* tetragonal BaNiRhAs2 (space group No. 119): DFT-r2SCAN incompressibility 70 GPa
* tetragonal Ti2Ni2Al (space group No. 136): DFT-r2SCAN incompressibility 163 GPa